* thermal ALD of Mo3Si on Si-terminated Mo3Si(110) from MoF5, then SiH3N(CH3)2, doses: 10 Pa for 2 s then 100 Pa for 10 s, with 5 s purges: a mean-field microkinetic model on rev-vdW-DF2 (worse than guessing on published processes) (remark: this model missed its lab check; some by-products' volatility is assumed; saturation is unsure, as dense layers rebuild the surface; by-products leave only because the model's crowding weakens their binding; self-limited growth, off the film's composition, with solid C favoured; the amount may depend on the film's assumed reach) net growth per cycle (GPC) of Mo at 200 °C 10 atoms/nm², net growth per cycle (GPC) of Si at 200 °C 20 atoms/nm²
* Mo-on-Mo(111) thermal ALD with a Mo(EtPh)2 dose ahead of each CH3OH dose, doses: 10 Pa for 2 s then 100 Pa for 10 s, with 5 s purges, PhEt: ethylbenzene: a mean-field microkinetic model on rev-vdW-DF2 (worse than guessing on published processes) (remark: this model missed its lab check; the precursor already loosens a ligand as it lands; the model has no sink for the precursor's carbon, so any that stays limits growth; no growth of Mo, with solid C favoured; that may be false, as this functional puts deposition too far uphill; the precursor alone deposits more if its residues can form a compound) net growth per cycle (GPC) of Mo at 100 °C 0.00 atoms/nm²
* thermal ALD of MoSi2 on Si-terminated hexagonal MoSi2(10-11) from MoI4, then SiH2I2, doses: 10 Pa for 2 s then 100 Pa for 10 s, with 5 s purges: a mean-field microkinetic model on rev-vdW-DF2 (worse than guessing on published processes) (remark: this model missed its lab check; growth from the precursor alone may be false; saturation is unsure, as dense layers rebuild the surface; unlimited, CVD-like growth from an endless supply of gas, off the film's composition, with solid MoI2 favoured) net growth per cycle (GPC) of Mo at 300 °C 660 atoms/nm², net growth per cycle (GPC) of Si at 300 °C 450 atoms/nm², net growth per cycle (GPC) of Mo at 400 °C 17000 atoms/nm², net growth per cycle (GPC) of Si at 400 °C 11000 atoms/nm²
* Mo2N thermal ALD using MoO2Br2 as the first precursor and N2H4 as the second, on the Mo/N-terminated β-Mo2N(001) substrate, doses: 10 Pa for 2 s then 100 Pa for 10 s, with 5 s purges: a mean-field microkinetic model on RPBE//rev-vdW-DF2 (worse than guessing on published processes) (remark: this model missed its lab check; the model lacks some of a nitride's states, so a lack of growth may be false; saturation is unsure, as dense layers rebuild the surface; no growth of Mo2N; that may be false, as this functional puts deposition too far uphill) net growth per cycle (GPC) of Mo at 100 °C 0.00 atoms/nm², net growth per cycle (GPC) of N at 100 °C 0.00 atoms/nm², net growth per cycle (GPC) of Mo at 200 °C 0.00 atoms/nm², net growth per cycle (GPC) of N at 200 °C 0.00 atoms/nm², net growth per cycle (GPC) of Mo at 300 °C 0.00 atoms/nm², net growth per cycle (GPC) of N at 300 °C 0.00 atoms/nm²